Computed values

crystal; space group; case; method; valence band maximum below the vacuum level [eV]
scandium telluride (Sc2Te3); P21/m; (010) surface plane, film thickness 10.1 Å; LDA; 5.47